Simulation summary

Compound; Symmetry; observed; Theory; Result
VSb3O7 (-111); P-1; -; r2SCAN+rVV10; ionization energy 6.42 eV
Zn2SiO4-III; Pnma; Zn2SiO4 (willemite, R-3): band gap = 5.4 eV; evGW0 from r2SCAN; least direct gap by evGW0 6.20 eV